{"compound": "AlCl2I on the mixed aluminum/nickel-terminated NiAl (110) surface", "method": "detailed balance with unit sticking on r2SCAN+rVV10//rev-vdW-DF2", "remark": "the same calculation in rev-vdW-DF2 missed its lab check on binding energies; a pose with a barely broken bond is lower; some starts fell apart, so it may be short-lived", "desorption rate constant at 200 °C, log10(k/s⁻¹)": -3.6, "desorption rate constant at 300 °C, log10(k/s⁻¹)": -0.1, "desorption rate constant at 400 °C, log10(k/s⁻¹)": 2.4}
{"compound": "c-C(CHCH2)CHCHCHCHCH/Ru(10-15)", "method": "detailed balance with unit sticking on rev-vdW-DF2", "remark": "this method missed its lab check on binding energies", "desorption rate constant at 200 °C, log10(k/s⁻¹)": -22.5, "desorption rate constant at 300 °C, log10(k/s⁻¹)": -15.2, "desorption rate constant at 400 °C, log10(k/s⁻¹)": -10.1}
{"compound": "Rh(acac)(CO)2 adsorbed on Si-terminated MnP-type RhSi(011) (axes b < a < c)", "system": "acac: acetylacetonate", "method": "detailed balance with unit sticking on rev-vdW-DF2", "remark": "this method missed its lab check on binding energies", "desorption rate constant at 200 °C, log10(k/s⁻¹)": -12.3, "desorption rate constant at 300 °C, log10(k/s⁻¹)": -6.9, "desorption rate constant at 400 °C, log10(k/s⁻¹)": -3.2}
{"compound": "CH3CH2CH3 on the Si-terminated (021) facet of TiSi2 in the C49 structure (axis convention a < c < b)", "method": "detailed balance with unit sticking on rev-vdW-DF2", "remark": "this method missed its lab check on binding energies", "desorption rate constant at 200 °C, log10(k/s⁻¹)": 12.4, "desorption rate constant at 300 °C, log10(k/s⁻¹)": 12.7, "desorption rate constant at 400 °C, log10(k/s⁻¹)": 12.9}
{"compound": "RhH(PF3)4/Rh(111)", "method": "detailed balance with unit sticking on rev-vdW-DF2", "remark": "this method missed its lab check on binding energies; an adsorbed state has a lower form, perhaps behind a barrier", "desorption rate constant at 200 °C, log10(k/s⁻¹)": 6.9, "desorption rate constant at 300 °C, log10(k/s⁻¹)": 9.1, "desorption rate constant at 400 °C, log10(k/s⁻¹)": 10.6}
{"compound": "MoF3 adsorbed on Si-terminated hexagonal MoSi2(10-11)", "method": "detailed balance with unit sticking on r2SCAN+rVV10//rev-vdW-DF2", "remark": "the same calculation in rev-vdW-DF2 missed its lab check on binding energies; the surface itself rearranges; a bond is so stretched that an adsorbate may be little more than its pieces; some starts fell apart, so it may be short-lived", "desorption rate constant at 200 °C, log10(k/s⁻¹)": -21.9, "desorption rate constant at 300 °C, log10(k/s⁻¹)": -15.0, "desorption rate constant at 400 °C, log10(k/s⁻¹)": -10.2}
{"compound": "Al(acac)Cl2 adsorbed on Al-terminated θ-CuAl2(001)", "system": "acac: acetylacetonate", "method": "detailed balance with unit sticking on optB88-vdW//rev-vdW-DF2", "remark": "the same calculation in rev-vdW-DF2 missed its lab check on binding energies; an adsorbate has partly split", "desorption rate constant at 200 °C, log10(k/s⁻¹)": -4.2, "desorption rate constant at 300 °C, log10(k/s⁻¹)": -0.1, "desorption rate constant at 400 °C, log10(k/s⁻¹)": 2.8}
{"compound": "adsorbed C2H2 on the Al-terminated γ-TiAl(110) surface", "method": "detailed balance with unit sticking on rev-vdW-DF2", "remark": "this method missed its lab check on binding energies", "desorption rate constant at 200 °C, log10(k/s⁻¹)": -11.0, "desorption rate constant at 300 °C, log10(k/s⁻¹)": -6.1, "desorption rate constant at 400 °C, log10(k/s⁻¹)": -2.7}
{"compound": "HiPr-amd adsorbed on Si-terminated CoSi2(111)", "system": "HiPr-amd: N,N'-diisopropylacetamidine", "method": "detailed balance with unit sticking on r2SCAN+rVV10//rev-vdW-DF2", "remark": "the same calculation in rev-vdW-DF2 missed its lab check on binding energies", "desorption rate constant at 200 °C, log10(k/s⁻¹)": 1.4, "desorption rate constant at 300 °C, log10(k/s⁻¹)": 4.4, "desorption rate constant at 400 °C, log10(k/s⁻¹)": 6.6}
{"compound": "SiH3Cl adsorbed on Si-terminated Mo3Si(110)", "method": "detailed balance with unit sticking on rev-vdW-DF2", "remark": "this method missed its lab check on binding energies", "desorption rate constant at 200 °C, log10(k/s⁻¹)": 0.6, "desorption rate constant at 300 °C, log10(k/s⁻¹)": 3.4, "desorption rate constant at 400 °C, log10(k/s⁻¹)": 5.3}
{"compound": "SiI2/δ-Ni2Si(100) (Ni-terminated, axes b < a < c)", "method": "detailed balance with unit sticking on RPBE//rev-vdW-DF2", "remark": "the same calculation in rev-vdW-DF2 missed its lab check on binding energies; a bond is so stretched that an adsorbate may be little more than its pieces", "desorption rate constant at 200 °C, log10(k/s⁻¹)": -7.4, "desorption rate constant at 300 °C, log10(k/s⁻¹)": -3.2, "desorption rate constant at 400 °C, log10(k/s⁻¹)": -0.2}
{"compound": "BHCl2/Mo(110)", "method": "detailed balance with unit sticking on rev-vdW-DF2", "remark": "this method missed its lab check on binding energies", "desorption rate constant at 200 °C, log10(k/s⁻¹)": -8.0, "desorption rate constant at 300 °C, log10(k/s⁻¹)": -3.6, "desorption rate constant at 400 °C, log10(k/s⁻¹)": -0.6}
{"compound": "cyclic CH(SiCl3)CHCHCHCH adsorbed on Si-terminated NbSi2(10-12)", "method": "detailed balance with unit sticking on r2SCAN+rVV10//rev-vdW-DF2", "remark": "the same calculation in rev-vdW-DF2 missed its lab check on binding energies", "desorption rate constant at 200 °C, log10(k/s⁻¹)": 3.1, "desorption rate constant at 300 °C, log10(k/s⁻¹)": 5.9, "desorption rate constant at 400 °C, log10(k/s⁻¹)": 7.8}
{"compound": "AlHCl2/Ir(111)", "method": "detailed balance with unit sticking on r2SCAN+rVV10//rev-vdW-DF2", "remark": "the same calculation in rev-vdW-DF2 missed its lab check on binding energies; a bond is so stretched that an adsorbate may be little more than its pieces", "desorption rate constant at 200 °C, log10(k/s⁻¹)": -20.7, "desorption rate constant at 300 °C, log10(k/s⁻¹)": -14.1, "desorption rate constant at 400 °C, log10(k/s⁻¹)": -9.6}
{"compound": "RuF4/RuSi(110) (CsCl-type, Ru/Si-terminated)", "method": "detailed balance with unit sticking on optB88-vdW//rev-vdW-DF2", "remark": "the same calculation in rev-vdW-DF2 missed its lab check on binding energies", "desorption rate constant at 200 °C, log10(k/s⁻¹)": -24.4, "desorption rate constant at 300 °C, log10(k/s⁻¹)": -16.9, "desorption rate constant at 400 °C, log10(k/s⁻¹)": -11.6}
{"compound": "AlHF2/W(110)", "method": "detailed balance with unit sticking on rev-vdW-DF2", "remark": "this method missed its lab check on binding energies", "desorption rate constant at 200 °C, log10(k/s⁻¹)": -9.0, "desorption rate constant at 300 °C, log10(k/s⁻¹)": -4.5, "desorption rate constant at 400 °C, log10(k/s⁻¹)": -1.4}
{"compound": "HF on Al-terminated Al3Ti(110)", "method": "detailed balance with unit sticking on rev-vdW-DF2", "remark": "this method missed its lab check on binding energies", "desorption rate constant at 200 °C, log10(k/s⁻¹)": 10.8, "desorption rate constant at 300 °C, log10(k/s⁻¹)": 11.2, "desorption rate constant at 400 °C, log10(k/s⁻¹)": 11.4}
{"compound": "CH3CHNCH3 on the mixed aluminum/scandium-terminated Al3Sc (111) surface", "method": "detailed balance with unit sticking on rev-vdW-DF2", "remark": "this method missed its lab check on binding energies", "desorption rate constant at 200 °C, log10(k/s⁻¹)": -0.1, "desorption rate constant at 300 °C, log10(k/s⁻¹)": 3.0, "desorption rate constant at 400 °C, log10(k/s⁻¹)": 5.2}
{"compound": "WO2 on Si-terminated tetragonal WSi2(112)", "method": "detailed balance with unit sticking on r2SCAN+rVV10//rev-vdW-DF2", "remark": "the same calculation in rev-vdW-DF2 missed its lab check on binding energies; the surface itself rearranges", "desorption rate constant at 200 °C, log10(k/s⁻¹)": -50.0, "desorption rate constant at 300 °C, log10(k/s⁻¹)": -38.1, "desorption rate constant at 400 °C, log10(k/s⁻¹)": -29.8}
{"compound": "SiI3N(C(CH3)(NCH3))(CH3) adsorbed on Co/Si-terminated CoSi(100)", "method": "detailed balance with unit sticking on optB88-vdW//rev-vdW-DF2", "remark": "the same calculation in rev-vdW-DF2 missed its lab check on binding energies; a lower, chelated state may have been missed; some starts fell apart, so it may be short-lived", "desorption rate constant at 200 °C, log10(k/s⁻¹)": 0.3, "desorption rate constant at 300 °C, log10(k/s⁻¹)": 4.0, "desorption rate constant at 400 °C, log10(k/s⁻¹)": 6.5}
{"compound": "Al(CH3)3 adsorbed on Al-terminated RuAl(100)", "method": "detailed balance with unit sticking on r2SCAN+rVV10//rev-vdW-DF2", "remark": "the same calculation in rev-vdW-DF2 missed its lab check on binding energies", "desorption rate constant at 200 °C, log10(k/s⁻¹)": 1.4, "desorption rate constant at 300 °C, log10(k/s⁻¹)": 4.4, "desorption rate constant at 400 °C, log10(k/s⁻¹)": 6.5}
{"compound": "adsorbed cyclo[CH2CH2CH2CH2CH2CH2CH2CH2] on the Si-terminated PtSi(011) surface (axes b < a < c)", "method": "detailed balance with unit sticking on rev-vdW-DF2", "remark": "this method missed its lab check on binding energies", "desorption rate constant at 200 °C, log10(k/s⁻¹)": 10.7, "desorption rate constant at 300 °C, log10(k/s⁻¹)": 11.6, "desorption rate constant at 400 °C, log10(k/s⁻¹)": 12.2}
{"compound": "MoF6* on the Mo/N-terminated β-Mo2N(001) surface", "method": "detailed balance with unit sticking on optB88-vdW//rev-vdW-DF2", "remark": "the same calculation in rev-vdW-DF2 missed its lab check on binding energies", "desorption rate constant at 200 °C, log10(k/s⁻¹)": -26.0, "desorption rate constant at 300 °C, log10(k/s⁻¹)": -18.6, "desorption rate constant at 400 °C, log10(k/s⁻¹)": -13.4}
{"compound": "SiClI3 on Si-terminated NiSi2(111)", "method": "detailed balance with unit sticking on r2SCAN+rVV10//rev-vdW-DF2", "remark": "the same calculation in rev-vdW-DF2 missed its lab check on binding energies", "desorption rate constant at 200 °C, log10(k/s⁻¹)": 10.6, "desorption rate constant at 300 °C, log10(k/s⁻¹)": 11.7, "desorption rate constant at 400 °C, log10(k/s⁻¹)": 12.4}
{"compound": "cyclo[CH(SiCl3)CHCHCHCH] adsorbed on Ni/Si-terminated NiSi(010) (axes b < a < c)", "method": "detailed balance with unit sticking on RPBE//rev-vdW-DF2", "remark": "the same calculation in rev-vdW-DF2 missed its lab check on binding energies", "desorption rate constant at 200 °C, log10(k/s⁻¹)": 11.8, "desorption rate constant at 300 °C, log10(k/s⁻¹)": 13.1, "desorption rate constant at 400 °C, log10(k/s⁻¹)": 14.0}
{"compound": "AlH2Cp adsorbed on Al/Ir-terminated IrAl(110)", "method": "detailed balance with unit sticking on r2SCAN+rVV10//rev-vdW-DF2", "remark": "the same calculation in rev-vdW-DF2 missed its lab check on binding energies; a bond is so stretched that an adsorbate may be little more than its pieces", "desorption rate constant at 200 °C, log10(k/s⁻¹)": -30.2, "desorption rate constant at 300 °C, log10(k/s⁻¹)": -21.5, "desorption rate constant at 400 °C, log10(k/s⁻¹)": -15.5}